First-principles data

compound & system & functional & remark & transition level above valence band of orthorhombic Hf0.5Zr0.5O2 (+2/0) [eV] \\
\hline
an O vacancy near the interface of orthorhombic Hf0.5Zr0.5O2(100) on amorphous SiO2 & 0.3 Å into the orthorhombic Hf0.5Zr0.5O2 from interface 2 & TASK & one site in one model; the defect moves or rebonds away from this site; the same calculation in HSE06 missed its lab check & 3.43 \\